crystal & system & method & remark & result \\
\hline
HCO adsorbed on Mo(111) & - & r2SCAN+rVV10//rev-vdW-DF2 & the same calculation in rev-vdW-DF2 missed its lab check & reaction energy to form it from the gases CH$_4$, H$_2$O and H$_2$ 0.83 eV \\
one Ru atom on free-standing monolayer h-BN with a single B vacancy & - & HSE06+rVV10 on r2SCAN+rVV10 geometries & not checked against measurements; leaving the opening costs more & permeation barrier across the sheet, referenced to the landing site 2.15 eV \\
NH$_2$* dissociation to NH* + H* on the CoSi(100) surface exposing both Co and Si & - & optB88-vdW//rev-vdW-DF2 & the same calculation in rev-vdW-DF2 missed its lab check & activation energy (E$_a$) relative to the adsorbed reactant state 1.54 eV \\
a-Ga-Zn-O (cation ratio Ga:Zn = 1:2) & H on metal at an O vacancy holding two H (charge 0) & r2SCAN & such values missed their lab check, which had only other elements; a learned potential made the glass; some sites include a lasting rearrangement of the glass & absolute ²H quadrupole coupling constant C_Q, averaged over 4 sites 0.063 MHz; unsigned quadrupolar coupling C_Q of the ²H nucleus, lowest value among 4 sites 0.042 MHz; ²H quadrupole coupling e²qQ/h (C_Q), largest magnitude among 4 sites 0.100 MHz; 1σ scatter of absolute ²H C_Q values over 4 sites 0.025 MHz \\
an isolated pair of neutral F and Se atoms & lowest electronic state found, relative to the separate atoms & scalar-relativistic PBE0 & not checked against measurements & pair interaction energy at an interatomic distance of 0.15 Å 10194.2 eV; pair interaction energy at an interatomic distance of 0.2 Å 5876.2 eV; pair interaction energy at an interatomic distance of 0.25 Å 3774.8 eV; pair interaction energy at an interatomic distance of 0.3 Å 2489.1 eV; pair interaction energy at an interatomic distance of 0.35 Å 1687.8 eV; pair interaction energy at an interatomic distance of 0.4 Å 1179.5 eV \\
a-InGaZnO$_4$ at a low density of 5.24 g/cm³ & O atom (bonded to 3 In and 1 Ga; 3.12 Å from the defect) at an O vacancy (charge +2; the missing O was bonded to 1 In, 1 Ga and 1 Zn; nearest metals In at 2.5 Å, Zn at 2.7 Å, Ga at 2.8 Å, Zn at 3.0 Å and In at 3.1 Å) & LAK on r2SCAN geometries & such values missed their lab check; a learned potential made the glass & ¹⁷O quadrupole coupling constant (C_Q) -4.13 MHz \\
L10 PdZn & - & r2SCAN & not checked against measurements & total Fermi surface area, summed over both spins 28.0 Å⁻²; average Fermi velocity 12.3 ×10⁵ m/s; electronic density of states at the Fermi energy, N(E$_F$) 0.203 states/(eV atom) \\
RuCl* dissociation to Ru* and Cl* on Ru(0001) at a preadsorbed O coverage of 11.8 nm⁻² & in-plane cell area 1.02 nm² & harmonic transition-state theory on RPBE//rev-vdW-DF2 & the layer rearranges into a higher form than its reference, and a lower one may exist; no saddle, and the path may rise further & log10 of the forward rate coefficient in s⁻¹ at 200 °C 1.4; log10 of the forward rate coefficient in s⁻¹ at 300 °C 3.3; log10 of the forward rate coefficient in s⁻¹ at 400 °C 4.6; log10 of the reverse rate coefficient in s⁻¹ per surface site at 300 °C, for unit coverages of the reacting species 11.3 \\